DFT results

compound  case  theory  remark  enthalpy of mixing from the two-dimensional end members MgSn3O4 and MgGe3O4 of the same structure type [meV per atom]
MgSn2GeO4  sheet  SCAN  doubtful: the cell and its end members may not have kept one structure  6.558